KLaTi2O6 (Imm2), Ca substituting for La, 1 in 4 by HSE06 → calculated gap between filled and empty levels 0.000 eV